Calculated properties

Ga$_{2}$In$_{4}$Se$_{5}$S, neutral Se vacancy (VSe) (site 4 of 5) in a sheet, 36 atoms/cell
functional: GGA-PBE
calculated largest energy gap near the Fermi level: 0.922 eV
calculated highest occupied to lowest unoccupied eigenvalue gap: 0.922 eV

CoScTe (space group F$\bar{4}$3m), (110) surface, film 10.7 angstroms in thickness
functional: GGA-PBE
⟨d$_{NN}$⟩: 2.529 Å
slab thickness between the outermost nuclei: 8.842 Å
shortest nearest-neighbor distance: 2.379 Å

Nb2AlC MAX phase (space group P63/mmc), neutral Nb interstitial, 32-atom cell
functional: GGA-PBE
density of states within about 0.4 eV of the Fermi energy: 0.394 states/eV per atom

NbTiB$_{4}$ (space group Immm)
functional: GGA-PBE
density of states within about 0.4 eV of the Fermi energy: 0.255 states/eV per atom

β-Si$_{3}$N$_{4}$ (space group P6$_{3}$/m), (0001) surface, film 5.8 angstroms in thickness
functional: PBE+D3(BJ)
calculated minimum vertical band gap: 2.473 eV
measured: bulk Si3N4 (c (cubic), Fd-3m): band gap = 4.8 eV

ordered W$_{0.5}$Mo$_{0.5}$Te$_{0.75}$S$_{0.25}$Se (space group Pm)
functional: revTPSS
CBM effective mass: 0.57 m_e

ordered Al$_{0.5}$Ga$_{0.5}$As (space group P4/mmm)
functional: GFN1-xTB (tight binding)
mean atomic volume: 17.9 Å³ per atom

ordered Hf$_{0.125}$Zr$_{0.125}$Ti$_{0.75}$O$_{2}$ (space group Pmmm)
functional: r2SCAN meta-GGA
formation energy: -3.45 eV per atom

epsilon-Lu$_{2}$S$_{3}$
functional: r2SCAN+D3(BJ)
mean electronic dielectric constant ε$_{∞}$: 5.792
orientationally averaged refractive index in the long-wavelength limit: 2.407
linear birefringence (e-ray index minus o-ray index): -0.015

wurtzite MgS (space group P6$_{3}$mc), (10$\bar{1}$0) surface, film 13.9 angstroms in thickness
functional: GGA-PBEsol
electron affinity χ: 3.24 eV

InSbSeTe$_{2}$ (space group R3m)
functional: PBE+D3(BJ)
mean atomic volume: 29.2 Å³ per atom

ZrHfCN (space group R3m), substitutional O impurity at the C site (OC), 1/7 substitution
functional: GGA-PBE
density of states within about 0.4 eV of the Fermi energy: 0.246 states/eV per atom